Task: estimate the RPBE//rev-vdW-DF2 result for the reaction Al(C2H5)3* → Al(C2H5)2* + C2H5* on Al/Co-terminated CoAl(110) precovered with 4.4 C2H5 per nm² (0.91 nm² cell) (remark: the layer rearranges into a higher form than its reference, and a lower one may exist; getting through the layer probably has a higher barrier).
Answer: apparent activation energy relative to the gas-phase reactant 2.38 eV

Q: What does TASK give for Fe on Ga's site near the interface of Al2O3 on GaN(0001) (3.4 Å into the GaN from interface 1, the Ga face, (0001), of GaN against Al2O3) (remark: one site in one model)?
A: The thermodynamic charge-state transition energy (0/-1) from the valence band top of GaN is 2.98 eV.

Q: What does DFT-PBEsol give for anti-site disordering in trigonal Al3 Ni2 (space group P3̄m1, #164) (long-range order parameter S = 0.50, with 1 fully ordered and 0 fully disordered) (remark: the lattice partly rebuilt itself on relaxing; not fully relaxed)?
A: The typical nearest-neighbor distance d(Ni–Ni) is 2.51 Å, the typical nearest-neighbor distance from Ni to Al is 2.36 Å and the typical nearest-neighbor distance d(Al–Al) is 2.62 Å.

Task: estimate the DD-r²SCAN result for Co incorporated on the Ti sublattice in rutile TiO₂ (space group P4₂/mnm, #136) (total spin moment of 2 μB in the +1 charge state and 1 μB in the 0 charge state) (remark: one charge is never the lowest (negative U); the same atoms are lower as another defect; depends on the cell's size; from an extrapolated curve; such barriers missed their lab check, and real ones can be far lower).
Answer: non-radiative electron-capture barrier by Marcus theory, starting from charge state +1 0.77 eV